First-principles data

We ran HISS on the Fe-Pt-Pd compound FePt4Pd (No. 123) and found that its magnetization M is 0.85 Bohr magnetons per atom.
When the (101) surface of TaCu (P4/nmm) (10.4 Å film) is calculated with r2SCAN, the mean nearest-neighbour distance is 2.594 Å, the distance between the top and bottom atomic planes of the slab is 9.420 Å and the shortest interatomic distance is 2.449 Å.
We ran HSE06 on La2Y2Ge2O (I4/mmm) and found that its N(E) within ~0.2 eV of E_F is 0.810 states/eV per atom.
When a (11-20)-oriented surface of MgSnCoF6 (magnesium tin cobalt fluoride) (No. 149) (8.0 Å thick layer) is calculated with r2SCAN+rVV10, the maximum atom-resolved spin moment is 2.682 μB.
We ran v2-sregTM on NiCr2Te4 (nickel chromium telluride) (No. 141) and found that its N(E) within ~0.4 eV of E_F is 0.592 states/eV per atom, its spin polarisation in the vicinity of the Fermi level is 24.91 % and its maximum atom-resolved spin moment is 2.900 μB.
We ran AM05 on In_{Ge} in ordered Ge0.125Si0.875 (No. 31) (1 out of 4) and found that its computed E_LUMO − E_HOMO is 0.000 eV.
When V3W3N4 (P4mm) is calculated with r2SCAN, the a-axis lattice constant is 2.897 Å, the c-axis length is 12.38 Å, the density is 12.15 g cm⁻³, the mean nearest-neighbour distance is 2.075 Å and the shortest interatomic distance is 2.059 Å.
We ran PBEsol+D3 on Cd5HgS3Te3 (No. 8) (remark: doubtful: it includes the strain energy of another functional's geometry) and found that its E_f is -0.41 eV atom⁻¹.
We ran r2SCAN on neutral Vac_{Pt} (site 3 of 4) in Hf-Pt-Pd compound Hf2Pt9Pd (No. 123) (24-atom supercell) and found that its average nearest-neighbor outward relaxation at the defect site is -0.030 Å and its maximum atomic displacement in the host lattice is 0.057 Å.
We ran r2SCAN on SrMg5Te2Se4 (No. 5) and found that its E_f is -1.39 eV atom⁻¹.
We ran GAM on neutral As_{Al} (site 2 of 2) in ordered In0.4Al0.6P0.4As0.6 (No. 5) (30-atom supercell) and found that its computed largest energy gap near the Fermi level is 0.818 eV and its computed E_LUMO − E_HOMO is 0.818 eV.
We ran r2SCAN+SOC on YAu2Si2 (yttrium gold silicide) (No. 139) and found that its N(E) within ~0.4 eV of E_F is 0.239 states/eV per atom.
When the (110) surface of Sc2CoIn (P4/mmm) (4.5 Å film) is calculated with r2SCAN, the vacuum work function is 3.92 eV.
We ran MS1 on Ac3O4I (No. 123) and found that its computed largest energy gap near the Fermi level is 3.289 eV and its computed E_LUMO − E_HOMO is 3.289 eV.
We ran TASK on neutral Vac_{Cl} in a sheet of AsSeCl (36-atom supercell) and found that its net magnetic moment of the simulation cell (spin only) is 1 μB and its maximum atom-resolved spin moment is 0.117 μB.
When Hf substituting for In in wolframite-type InVO4 (P2/c) (1 in 4) is calculated with HSEsol (remark: doubtful), the computed largest energy gap near the Fermi level is 1.530 eV.